La8SnSb3Te4 (space group R-3m) by r2SCAN+rVV10 → volume-specific absorption cross-section σ_abs/V of a small sphere in H₂O (400–700 nm) 12 μm²/μm³, volume-specific absorption cross-section σ_abs/V of a small sphere in H₂O (700–1350 nm) 8.6 μm²/μm³
cubic Sr-Hg compound SrHg (space group Pm-3m) by r2SCAN → volume-specific absorption cross-section σ_abs/V of a small sphere in H₂O (400–700 nm) 46 μm²/μm³, volume-specific absorption cross-section σ_abs/V of a small sphere in H₂O (700–1350 nm) 5.1 μm²/μm³
Ruddlesden–Popper Ru3Sr4O10 (space group Cmce) by r2SCAN → volume-specific absorption cross-section σ_abs/V of a small sphere in H₂O (400–700 nm) 8.3 μm²/μm³, volume-specific absorption cross-section σ_abs/V of a small sphere in H₂O (700–1350 nm) 19 μm²/μm³
tetragonal V-Fe compound VFe8 (space group I4/mmm) by r2SCAN → volume-specific absorption cross-section σ_abs/V of a small sphere in H₂O (400–700 nm) 12 μm²/μm³, volume-specific absorption cross-section σ_abs/V of a small sphere in H₂O (700–1350 nm) 5.1 μm²/μm³
hexagonal La-Ir compound LaIr (space group P63/mmc) by r2SCAN → volume-specific absorption cross-section σ_abs/V of a small sphere in H₂O (400–700 nm) 11 μm²/μm³, volume-specific absorption cross-section σ_abs/V of a small sphere in H₂O (700–1350 nm) 6.5 μm²/μm³
Mg4Cu2Zn3 (space group C2/m) by r2SCAN → volume-specific absorption cross-section σ_abs/V of a small sphere in H₂O (400–700 nm) 10 μm²/μm³, volume-specific absorption cross-section σ_abs/V of a small sphere in H₂O (700–1350 nm) 3.3 μm²/μm³
Ba2MgSbO6 (space group Fm-3m) by r2SCAN → volume-specific absorption cross-section σ_abs/V of a small sphere in H₂O (400–700 nm) 0.89 μm²/μm³, volume-specific absorption cross-section σ_abs/V of a small sphere in H₂O (700–1350 nm) 13 μm²/μm³
Ti4CON2 (space group P2/m) by r2SCAN → volume-specific absorption cross-section σ_abs/V of a small sphere in H₂O (400–700 nm) 32 μm²/μm³, volume-specific absorption cross-section σ_abs/V of a small sphere in H₂O (700–1350 nm) 4.2 μm²/μm³
CeZn2 (space group Imma) by r2SCAN → volume-specific absorption cross-section σ_abs/V of a small sphere in H₂O (400–700 nm) 20 μm²/μm³, volume-specific absorption cross-section σ_abs/V of a small sphere in H₂O (700–1350 nm) 5.0 μm²/μm³
tetragonal Hf4GeAs (space group P4/mcc) by r2SCAN → volume-specific absorption cross-section σ_abs/V of a small sphere in H₂O (400–700 nm) 13 μm²/μm³, volume-specific absorption cross-section σ_abs/V of a small sphere in H₂O (700–1350 nm) 4.9 μm²/μm³
tetragonal calcium rhodium boride CaRhB (space group P4/nmm) by r2SCAN+rVV10 → volume-specific absorption cross-section σ_abs/V of a small sphere in H₂O (400–700 nm) 28 μm²/μm³, volume-specific absorption cross-section σ_abs/V of a small sphere in H₂O (700–1350 nm) 8.6 μm²/μm³
orthorhombic V-W-Mo compound VWMo4 (space group Cmmm) by r2SCAN → volume-specific absorption cross-section σ_abs/V of a small sphere in H₂O (400–700 nm) 9.8 μm²/μm³, volume-specific absorption cross-section σ_abs/V of a small sphere in H₂O (700–1350 nm) 4.0 μm²/μm³
tetragonal Sr-La-Al compound SrLa4Al5 (space group P4/mmm) by r2SCAN → volume-specific absorption cross-section σ_abs/V of a small sphere in H₂O (400–700 nm) 14 μm²/μm³, volume-specific absorption cross-section σ_abs/V of a small sphere in H₂O (700–1350 nm) 3.5 μm²/μm³
tetragonal Fe-Ni-Pt compound Fe2NiPt3 (space group P4/mmm) by r2SCAN → volume-specific absorption cross-section σ_abs/V of a small sphere in H₂O (400–700 nm) 12 μm²/μm³, volume-specific absorption cross-section σ_abs/V of a small sphere in H₂O (700–1350 nm) 4.8 μm²/μm³
tetragonal Ag-Au-In compound Ag3Au4In (space group I4/mmm) by r2SCAN → volume-specific absorption cross-section σ_abs/V of a small sphere in H₂O (400–700 nm) 28 μm²/μm³, volume-specific absorption cross-section σ_abs/V of a small sphere in H₂O (700–1350 nm) 1.2 μm²/μm³
tetragonal Ni-Pd-Ga compound Ni2PdGa (space group P4/mmm) by r2SCAN → volume-specific absorption cross-section σ_abs/V of a small sphere in H₂O (400–700 nm) 15 μm²/μm³, volume-specific absorption cross-section σ_abs/V of a small sphere in H₂O (700–1350 nm) 3.0 μm²/μm³
orthorhombic Ta-Nb-W compound Ta14NbW (space group Cmmm) by r2SCAN → volume-specific absorption cross-section σ_abs/V of a small sphere in H₂O (400–700 nm) 18 μm²/μm³, volume-specific absorption cross-section σ_abs/V of a small sphere in H₂O (700–1350 nm) 4.1 μm²/μm³
tetragonal palladium gold selenide Pd7AuSe2 (space group I4/mmm) by r2SCAN → volume-specific absorption cross-section σ_abs/V of a small sphere in H₂O (400–700 nm) 18 μm²/μm³, volume-specific absorption cross-section σ_abs/V of a small sphere in H₂O (700–1350 nm) 5.6 μm²/μm³
tetragonal iron zinc germanide Fe9ZnGe2 (space group I4/mmm) by r2SCAN → volume-specific absorption cross-section σ_abs/V of a small sphere in H₂O (400–700 nm) 16 μm²/μm³, volume-specific absorption cross-section σ_abs/V of a small sphere in H₂O (700–1350 nm) 5.8 μm²/μm³
tetragonal Pd2SrSbAs (space group I4/mmm) by r2SCAN → volume-specific absorption cross-section σ_abs/V of a small sphere in H₂O (400–700 nm) 26 μm²/μm³, volume-specific absorption cross-section σ_abs/V of a small sphere in H₂O (700–1350 nm) 7.4 μm²/μm³
rhombohedral Sc-Ru-Ag compound Sc4Ru3Ag (space group R-3m) by r2SCAN → volume-specific absorption cross-section σ_abs/V of a small sphere in H₂O (400–700 nm) 16 μm²/μm³, volume-specific absorption cross-section σ_abs/V of a small sphere in H₂O (700–1350 nm) 6.9 μm²/μm³
tetragonal hafnium selenide Hf3Se2 (space group I4/mmm) by r2SCAN+rVV10 → volume-specific absorption cross-section σ_abs/V of a small sphere in H₂O (400–700 nm) 13 μm²/μm³, volume-specific absorption cross-section σ_abs/V of a small sphere in H₂O (700–1350 nm) 6.2 μm²/μm³
monoclinic Ag-Zn compound Ag5Zn7 (space group C2/m) by r2SCAN → volume-specific absorption cross-section σ_abs/V of a small sphere in H₂O (400–700 nm) 13 μm²/μm³, volume-specific absorption cross-section σ_abs/V of a small sphere in H₂O (700–1350 nm) 1.7 μm²/μm³
rhombohedral yttrium platinum copper boride Y2Pt6CuB (space group R-3m) by r2SCAN → volume-specific absorption cross-section σ_abs/V of a small sphere in H₂O (400–700 nm) 16 μm²/μm³, volume-specific absorption cross-section σ_abs/V of a small sphere in H₂O (700–1350 nm) 5.2 μm²/μm³